Task: estimate the HSE06 + spin-orbit coupling result for the Ga$_{0.875}$In$_{0.125}$Sb/In$_{0.0625}$Al$_{0.9375}$As$_{0.5625}$Sb$_{0.4375}$ heterojunction (substrate: GaSb(001)).
Answer: conduction band discontinuity ΔE$_c$ (positive if higher in In$_{0.0625}$Al$_{0.9375}$As$_{0.5625}$Sb$_{0.4375}$) 0.227 eV, valence band discontinuity ΔE$_v$ (positive if higher in Ga0.875In0.125Sb) 0.605 eV and calculated band gap E$_g$ of In$_{0.0625}$Al$_{0.9375}$As$_{0.5625}$Sb$_{0.4375}$ 1.28 eV

Task: estimate the r2SCAN+rVV10 result for orthorhombic Pd$_7$Se$_4$(100)/orthorhombic AlGaN$_2$(100) [wurtzite (11-20)] (remark: this method failed a lab check: work of separation).
Answer: ideal work of separation 1.81 J m-2

Q: What does HSE06 give for monoclinic Ge$_2$Si$_2$O$_7$ (C2, #5)?
A: The calculated minimum direct band gap is 4.64 eV and the calculated band gap including spin-orbit coupling is 4.48 eV.

Q: What does r2SCAN+rVV10 give for fcc Au(100)/orthorhombic KO(010) (remark: this method failed a lab check: work of separation)?
A: The ideal work of separation is 0.601 J m-2.

Task: estimate the HSE06 + spin-orbit coupling result for the In$_{0.625}$Al$_{0.1875}$Ga$_{0.1875}$As/In$_{0.3125}$Al$_{0.6875}$As$_{0.9375}$P$_{0.0625}$ heterojunction (substrate: InP(001)).
Answer: conduction band discontinuity ΔE$_c$ (positive if higher in In$_{0.3125}$Al$_{0.6875}$As$_{0.9375}$P$_{0.0625}$) 0.667 eV, valence band discontinuity ΔE$_v$ (positive if higher in In$_{0.625}$Al$_{0.1875}$Ga$_{0.1875}$As) 0.208 eV, calculated band gap E$_g$ of In$_{0.625}$Al$_{0.1875}$Ga$_{0.1875}$As 0.856 eV and calculated band gap E$_g$ of In$_{0.3125}$Al$_{0.6875}$As$_{0.9375}$P$_{0.0625}$ 1.73 eV

Task: estimate the r2SCAN+rVV10 with HSE06 band edges result for orthorhombic AgCu$_2$PS$_4$(010)/cubic PbTiO$_3$(100).
Answer: valence band discontinuity ΔE$_v$ (positive if higher in AgCu$_2$PS$_4$) 0.832 eV and conduction band discontinuity ΔE$_c$ (positive if higher in AgCu$_2$PS$_4$) 0.619 eV

Task: estimate the HSE06 result for tetragonal Al$_2$Mg$_5$Te$_8$ (I$\bar{4}$m2, #119).
Answer: calculated minimum direct band gap 2.29 eV and calculated band gap including spin-orbit coupling 2.06 eV

Q: What does r2SCAN+rVV10 with HSE06 band edges give for cubic AlP(110)/HfO$_2$(010) [Pbca]?
A: The valence band discontinuity ΔE$_v$ (positive if higher in AlP) is 3.33 eV and the conduction band discontinuity ΔE$_c$ (positive if higher in AlP) is -0.412 eV.

Q: What does r2SCAN+rVV10 give for 2L-AgTe?
A: The k$_n$ is 50.5 GPa/nm, the interlayer shear force constant per unit area is 20.4 GPa/nm and the spacing between the closest atomic planes of the two layers is 3.03 Å.

Task: estimate the r2SCAN result for Cr23C6-type Co$_{23}$B$_6$.
Answer: misfit strain for the best simple symmetry-preserving match to GaAs(001) 9.3 %

Q: What does a dielectric-dependent hybrid + spin-orbit coupling give for the NaNbO$_3$/NaSbO$_3$ heterojunction (substrate: SrTiO$_3$(001)) (remark: this method failed a lab check: barrier for electrons)?
A: The conduction band discontinuity ΔE$_c$ (positive if higher in NaSbO$_3$) is -0.750 eV.

Q: What does r2SCAN+rVV10 give for P21/m Zn3Mo2O9(10-2) on P43212 ZnP2(001)?
A: The ideal work of separation is 0.455 J m-2, the minimum interfacial distance is 1.99 Å and the interface dipole is 0.352 eV.

Task: estimate the r2SCAN+rVV10 with HSE06 band edges result for cubic MgSe$_2$(100)/cubic ZnSe$_2$(100).
Answer: valence band discontinuity ΔE$_v$ (positive if higher in MgSe$_2$) -0.683 eV and conduction band discontinuity ΔE$_c$ (positive if higher in MgSe$_2$) 0.330 eV

Q: What does r2SCAN give for the (102) surface of Ca2Mg2Hf3ZrO12 (P41)?
A: The surface energy γ is 1.59 J m-2.

Task: estimate the r2SCAN+rVV10 result for fcc Rh(100)/cubic CaO(100) (remark: this method failed a lab check: work of separation).
Answer: ideal work of separation 1.16 J m-2

Q: What does r2SCAN+rVV10 give for cubic SrF$_2$(110)/perovskite YScO$_3$(001)?
A: The ideal work of separation is 1.06 J m-2, the minimum interfacial distance is 2.24 Å and the interface dipole is -1.88 eV.